Q: What does MACE-MPA-0 (machine-learned potential) give for TiTaNbMo5 intermetallic in Immm?
A: The energy of mixing from TiTa2Mo5 and TiNb2Mo5 in the I4/mmm structure is 0.563 meV/atom.